Simulation summary

| Compound | Space group | Method | Remark | Total magnetic moment per atom [μB per atom] |
|---|---|---|---|---|
| intermetallic ZrTiRh₆ | P6₃/mmc, No. 194 | r2SCAN | - | 0.00 |
| rubidium yttrium telluride RbY₃Te₈ | P2₁/c, No. 14 | r²SCAN+rVV10 | - | 0.00 |
| half-Heusler ZrPtPb | - | r²SCAN+rVV10 | - | 0.00 |
| VP₂O₇ | Fdd2, No. 43 | r2SCAN | - | 0.00 |
| Bi₄Sb₃Br₂₁ | R3̄, No. 148 | r²SCAN+rVV10 | - | 0.00 |
| VO(AsO₄) | Pnma, No. 62 | r²SCAN+rVV10 | - | 0.00 |
| barium strontium bismuth iodide BaSr₂BiI₃ | P3₁21, No. 152 | HSE06 | - | 0.00 |
| lithium rhodium arsenide Li₂RhAs | F4̄3m, No. 216 | r²SCAN+rVV10 | - | 0.00 |
| intermetallic NaRhSn | P4/nmm, No. 129 | r2SCAN | - | 0.00 |
| Ti₃Si₂B₂ | P6̄m2, No. 187 | r2SCAN | - | 0.00 |
| barium calcium telluride Ba₃Ca₅Te₈ | R3̄m, No. 166 | r²SCAN+rVV10 | - | 0.00 |
| Mo2Ru2N | P63/mmc | r2SCAN | - | 0.00 |
| intermetallic HfSn | Cmcm, No. 63 | r2SCAN | - | 0.00 |
| Ca₃Ag₈BeV₁₆O₄₈ | P1, No. 1 | PBEsol | - | 0.00 |
| WSeS | Pc | vdW-DF3-opt2 | - | 0.00 |
| cesium lithium germanide Cs₇LiGe₈ | Pa3̄, No. 205 | r2SCAN | - | 0.00 |
| intermetallic SmScAl | I4/mmm, No. 139 | r2SCAN | 4f moments left out; the magnetic order is undecided | 0.08 |
| lanthanum copper oxide La₁₅CuO₂₄ | I4/m, No. 87 | HSEsol | - | 0.00 |
| Lu₂HfO₄S | R3̄m, No. 166 | r2SCAN | - | 0.00 |
| lithium hafnium tin nitride Li₃HfSnN₃ | P3m1, No. 156 | r²SCAN+rVV10 | - | 0.00 |
| CsMgSiTe₃ | Pbcn, No. 60 | r²SCAN+rVV10 | - | 0.00 |
| barium strontium palladium silicide BaSrPd₄Si₄ | P4/mmm, No. 123 | r2SCAN | - | 0.00 |
| radium rhodium phosphide RaRh₂P₄ | I4/mmm, No. 139 | r2SCAN | - | 0.00 |
| KNa₂SrPd₆B₂ | P6/mmm, No. 191 | r2SCAN | - | 0.00 |